amorphous Ga2O3, O atom (of a hydroxyl; neighbours Ga at 1.94 Å (which has 5 O), Ga at 1.97 Å (5 O); H at 0.968 Å; 0.97 Å from the defect) at interstitial H (charge +1; as a hydroxyl; nearest metals Ga at 2.4 Å, Ga at 2.5 Å, Ga at 3.0 Å, Ga at 3.3 Å and Ga at 3.4 Å); r2SCAN with half a core hole (remark: such values missed their lab check; a learned potential made the glass); O K-edge XANES onset shift (same atom, with defect minus without) 1.77 eV; defect-induced shift of the same atom's O K-edge absorption centroid 0.74 eV
amorphous In-Zn oxide (In:Zn = 1:3), O atom (neighbours Zn at 1.98 Å (which has 4 O), Zn at 1.99 Å (4 O), Zn at 2.06 Å (3 O), In at 2.10 Å (5 O); 2.74 Å from the defect) at an O vacancy (charge 0; the missing O was bonded to 2 In and 2 Zn; nearest metals Zn at 1.6 Å, Zn at 1.8 Å, In at 1.9 Å, In at 2.8 Å and Zn at 2.9 Å); r2SCAN with a full core hole (remark: such values missed their lab check; a learned potential made the glass); O K-edge XANES onset shift (same atom, with defect minus without) -0.23 eV; defect-induced shift of the same atom's O K-edge absorption centroid -0.06 eV
amorphous InGaZnO4 with a low mass density of 5.53 g cm⁻³, O atom (of a hydroxyl; neighbours Ga at 1.88 Å (which has 4 O), Zn at 2.09 Å (4 O), Zn at 2.12 Å (5 O); H at 0.976 Å; 0.98 Å from the defect) at interstitial H (charge +1; as a hydroxyl; nearest metals Ga at 2.3 Å, Zn at 2.6 Å, Zn at 2.7 Å, Ga at 2.9 Å and In at 3.1 Å); r2SCAN with a full core hole (remark: such values missed their lab check; a learned potential made the glass); O K-edge XANES onset shift (same atom, with defect minus without) 2.37 eV; defect-induced shift of the same atom's O K-edge absorption centroid 0.80 eV
amorphous In2O3, O atom (neighbours In at 2.07 Å (which has 4 O), In at 2.13 Å (4 O), In at 2.26 Å (5 O), In at 2.29 Å (5 O); 3.95 Å from the defect) at an O vacancy (charge +2; the missing O was bonded to 4 In; nearest metals In at 2.2 Å, In at 2.3 Å, In at 2.3 Å, In at 2.7 Å and In at 3.6 Å); r2SCAN with half a core hole (remark: such values missed their lab check; a learned potential made the glass; includes a lasting rearrangement of the glass); O K-edge XANES onset shift (same atom, with defect minus without) 0.03 eV; defect-induced shift of the same atom's O K-edge absorption centroid -0.26 eV
amorphous In-Ga-Zn oxide (In:Ga:Zn = 2:1:2), O atom (neighbours Ga at 1.87 Å (which has 4 O), Ga at 1.88 Å (4 O), Zn at 2.16 Å (5 O); 1.51 Å from the defect) at an O vacancy (charge +2; the missing O was bonded to 2 In, 1 Ga and 1 Zn; nearest metals Zn at 1.9 Å, Ga at 2.0 Å, In at 2.4 Å, In at 2.6 Å and Ga at 3.3 Å); LAK with a full core hole on r2SCAN geometries (remark: such values missed their lab check; a learned potential made the glass); O K-edge XANES onset shift (same atom, with defect minus without) -0.47 eV; defect-induced shift of the same atom's O K-edge absorption centroid -0.67 eV
In-Ga-Zn oxide (amorphous, 4:1:1 metal atomic ratio), O atom (of a hydroxyl; neighbours In at 2.12 Å (which has 5 O), In at 2.21 Å (6 O), Zn at 2.36 Å (5 O); H at 0.984 Å; 0.98 Å from the defect) at interstitial H (charge +1; as a hydroxyl; nearest metals Ga at 2.5 Å, In at 2.5 Å, In at 2.5 Å, Zn at 2.7 Å and In at 3.3 Å); r2SCAN with half a core hole (remark: such values missed their lab check; a learned potential made the glass); O K-edge XANES onset shift (same atom, with defect minus without) 1.94 eV; defect-induced shift of the same atom's O K-edge absorption centroid 1.44 eV
In-Ga-Zn oxide (amorphous, 1:1:2 metal atomic ratio), O atom (neighbours Ga at 1.87 Å (which has 4 O), Zn at 1.96 Å (4 O), Zn at 1.99 Å (4 O), Zn at 2.12 Å (4 O); 3.94 Å from the defect) at an O vacancy (charge +2; the missing O was bonded to 2 In and 2 Zn; nearest metals In at 2.0 Å, Zn at 2.4 Å, In at 2.5 Å, Zn at 3.2 Å and Zn at 3.3 Å); LAK with a full core hole on r2SCAN geometries (remark: such values missed their lab check; a learned potential made the glass; includes a lasting rearrangement of the glass); O K-edge XANES onset shift (same atom, with defect minus without) 0.27 eV; defect-induced shift of the same atom's O K-edge absorption centroid -0.21 eV
amorphous In-Ga-Zn oxide (In:Ga:Zn = 3:1:2), O atom (neighbours Zn at 1.89 Å (which has 4 O), Zn at 1.99 Å (5 O), In at 2.15 Å (5 O), In at 2.39 Å (4 O); 3.57 Å from the defect) at an O vacancy (charge 0; the missing O was bonded to 2 In and 1 Ga; nearest metals In at 1.7 Å, In at 1.9 Å, Ga at 2.3 Å, In at 3.3 Å and In at 3.7 Å); LAK with a full core hole on r2SCAN geometries (remark: such values missed their lab check; a learned potential made the glass; it may ionize in a larger cell); O K-edge XANES onset shift (same atom, with defect minus without) -0.05 eV; defect-induced shift of the same atom's O K-edge absorption centroid 0.05 eV
In-Ga-Zn oxide (amorphous, 2:2:1 metal atomic ratio), O atom (of a hydroxyl; neighbours Zn at 2.00 Å (which has 4 O), In at 2.18 Å (6 O); H at 0.976 Å; 0.98 Å from the defect) at interstitial H (charge +1; as a hydroxyl; nearest metals Zn at 2.4 Å, Zn at 2.4 Å, In at 2.7 Å, In at 3.4 Å and Ga at 3.5 Å); r2SCAN with half a core hole (remark: such values missed their lab check; a learned potential made the glass); O K-edge XANES onset shift (same atom, with defect minus without) 2.05 eV; defect-induced shift of the same atom's O K-edge absorption centroid 1.15 eV
In-Ga-Zn oxide (amorphous, 1:1:4 metal atomic ratio), O atom (neighbours Zn at 1.91 Å (which has 3 O), Zn at 1.96 Å (4 O), Zn at 1.98 Å (4 O), Zn at 2.02 Å (4 O); 2.9 Å from the defect) at an O vacancy (charge +2; the missing O was bonded to 1 In, 1 Ga and 1 Zn; nearest metals In at 2.2 Å, Zn at 2.3 Å, Ga at 2.8 Å, Zn at 3.1 Å and Zn at 3.4 Å); LAK with a full core hole on r2SCAN geometries (remark: such values missed their lab check; a learned potential made the glass); O K-edge XANES onset shift (same atom, with defect minus without) -0.09 eV; defect-induced shift of the same atom's O K-edge absorption centroid -0.13 eV
amorphous In-Ga-Zn oxide (In:Ga:Zn = 1:2:1), O atom (neighbours Ga at 1.88 Å (which has 4 O), Zn at 2.03 Å (4 O), Zn at 2.05 Å (4 O); 3.58 Å from the defect) at an O vacancy (charge +2; the missing O was bonded to 1 In and 2 Ga; nearest metals In at 1.8 Å, Ga at 2.1 Å, Ga at 2.9 Å, Zn at 3.2 Å and Ga at 3.3 Å); LAK with a full core hole on r2SCAN geometries (remark: such values missed their lab check; a learned potential made the glass); O K-edge XANES onset shift (same atom, with defect minus without) 0.03 eV; defect-induced shift of the same atom's O K-edge absorption centroid -0.61 eV
In-Ga-Zn oxide (amorphous, 3:1:1 metal atomic ratio), O atom (of a hydroxyl; neighbours Zn at 2.11 Å (which has 4 O), In at 2.26 Å (6 O), In at 2.28 Å (5 O); H at 0.977 Å; 0.98 Å from the defect) at interstitial H (charge +1; as a hydroxyl; nearest metals In at 2.6 Å, In at 2.7 Å, Zn at 2.9 Å, In at 2.9 Å and In at 3.1 Å); LAK with a full core hole on r2SCAN geometries (remark: such values missed their lab check; a learned potential made the glass); O K-edge XANES onset shift (same atom, with defect minus without) 2.27 eV; defect-induced shift of the same atom's O K-edge absorption centroid 1.02 eV